scalar-relativistic PBE0 run on pair of neutral Ti and I atoms in vacuum, lowest electronic state found, classical scattering by the repulsive part of the potential, by centre-of-mass energy (remark: not checked against measurements) finished: momentum-transfer cross section (at 100 eV) = 4.85 Å², momentum-transfer cross section (at 300 eV) = 2.93 Å², momentum-transfer cross section (at 1000 eV) = 1.48 Å², momentum-transfer cross section (at 3000 eV) = 0.756 Å²
ωB97M-V//ωB97X-D3(BJ) run on gaseous SnHI3, name: hydridotriiodotin (remark: not checked against measurements) finished: vertical ionization energy = 9.64 eV, adiabatic ionization energy = 9.17 eV, adiabatic electron affinity = 2.26 eV